[r2SCAN] V7Cr (I4/mmm) (remark: the magnetic order is undecided): magnetization M = 0.00 μB/atom
[r²SCAN+rVV10] Bi2ZnTiO6 (Cm): magnetization M = 0.00 μB/atom